Compound; Space group; Case; Method; Remark; Result
tetragonal Nb5W3; P4/mmm, no. 123; (110) surface, film 6.8 angstroms in thickness; HSE06; -; WF 4.73 eV
Sc4SbTe3; I4/mmm; -; PBEsol; without LO-TO splitting; highest optical phonon frequency at Γ 223 cm-1